| Compound | Space group | Method | Result |
|---|---|---|---|
| RbMgP | No. 129 | HSE06 | computed band gap 2.3 eV |
| CaCuNiGa2 | No. 119 | PBEsol | DOS within ~0.2 eV of EF 0.533 states/eV per atom; intraband plasma frequency ωp (isotropic average) 5.956 eV; in-plane Drude plasma frequency 6.140 eV; direction-averaged ρλ 9.323 10⁻¹⁶ Ω m²; ρ0λ within the basal plane 8.467 10⁻¹⁶ Ω m² |
| TlHS | No. 2 | r2SCAN+D3(BJ) | Γ-point frequency of the computational cell's topmost phonon branch 4352 cm^-1 |
| In3PSb2 | No. 156 | r2SCAN | density 5.362 g/cm^3; mean nearest-neighbour distance 2.696 Å; unit-cell parameter a 4.484 Å; c-axis lattice parameter 11.01 Å; mean In-site bond distance (CN = 4) 2.751 Å |